Formula  Space group  System  Theory  Remark  Result
the gas-phase reaction TaMe5 + H2O → TaMe4(OH) + CH4  -  -  transition-state theory on PBE0-D3(BJ)  not checked against measurements; the barrier from the reactants' complex may be much higher  decadic logarithm of the rate per molecule (s⁻¹) at T = 200 °C with 100 Pa of the co-reactant 0.6; decadic logarithm of the rate per molecule (s⁻¹) at T = 300 °C with 100 Pa of the co-reactant 0.8; decadic logarithm of the rate per molecule (s⁻¹) at T = 400 °C with 100 Pa of the co-reactant 1.0
InGaZnO4  P2/m, monoclinic  antisite gallium on the zinc sublattice adjacent to antisite zinc on the gallium sublattice (Ga(Zn)–Zn(Ga)), ordered cations, spin moment of 1 μB in the +1 charge state and 0 μB in the 0 charge state, with the +1 state in a metastable geometry  HISS  such values missed their lab check  effective phonon energy at charge +1, +1/0 configuration coordinate 26 meV; Franck–Condon energy EFC in final charge state 0, from the ground-state geometry of initial charge state +1 1.39 eV; SHR in charge state 0, from the geometry of charge state +1 41; effective phonon energy at charge 0, +1/0 configuration coordinate 30 meV; emission FWHM at 0 K for electron capture in charge state +1 0.53 eV
aqueous oxidation of the Si-Sb bond of SiH2(OH)-SbH2 (a cluster model of antimony-doped silicon) by H2O2 with F⁻  -  3 extra explicit H2O, preassociated etchant at 1 mol/L, multistep oxidation  PBE0-D3(BJ)/SMD//B3LYP-D4  this method missed its lab check; the change with temperature is unreliable  log10 of the reaction rate per bond in 1/s from the Eyring equation at 80 °C with the preassociated etchant complex at 1 M 1.7
zinc-blende CdTe  F-43m  As on Te's site, in its lowest form at each charge  r2SCAN meta-GGA  not checked against measurements  relaxation volume of the defect with charge -1, electron chemical potential at the VBM -16.4 Å^3; relaxation volume of the defect with charge -1, electron chemical potential at the CBM -29.2 Å^3; biaxial strain coefficient of the formation energy ((001) plane, tensile strain positive) in charge state -1, Fermi energy at the valence-band maximum 27 meV/%; formation energy strain slope, uniaxial tension ∥ [110], q = -1, EF − E_VBM = 0 14 meV/%
AlF2 adsorbed on Al-terminated D023-ZrAl3(110)  -  -  rev-vdW-DF2  -  minimum bond length from adsorbed-species aluminum to surface zirconium 2.75 Å; shortest bond from adsorbate Al to surface Al 2.81 Å; minimum bond length from adsorbed-species fluorine to surface aluminum 1.90 Å; longest Al–F bond in the adsorbed species 1.84 Å
hydroxylated (001) surface of anatase TiO2 with 4.7 terminal OH groups per nm²  -  C atom (in C5H9N2, which has no bond to the surface; bonded to 3 H and N; one of 2 alike) of reacted 1,3-dimethylimidazol-2-ylidene (turned into C5H9N2 (with H from the slab, with no bond to the surface)), coverage 0.78 × 10¹⁴ cm⁻²  r2SCAN ΔSCF on r2SCAN+rVV10 geometries  the real surface's full reconstruction is left out; other products may be lower  C 1s BE (vs. E_vac of the adsorbate-free surface, one-point calibration to experiment) 292.46 eV
the reaction Co(EtCp)2* → Co(cyclo[C(CHCH3)CHCHCHCH])(EtCp)* + H* on Si-terminated CoSi2(111) precovered with 8.1 H per nm²  -  1.49 nm² cell  harmonic transition-state theory on optB88-vdW//rev-vdW-DF2  the same calculation in rev-vdW-DF2 missed its lab check on clean surfaces' barriers; the layer has a lower arrangement that the search missed; any barrier to entering the layer is left out; may be too fast, as any rise to the separated fragments isn't counted  decadic logarithm of the reactive sticking coefficient at 300 °C in the absence of blocking by the layer -3.1
RuO2  P42/mnm, tetragonal  rutile type, shear system (110)[001], other stress components held at zero  r2SCAN meta-GGA  run without spin, though a magnetic state lies lower at the highest stress  shear stress based on instantaneous area at a shear strain γ of 21% 24.3 GPa; shear stress based on instantaneous area at a shear strain γ of 24.5% 27.2 GPa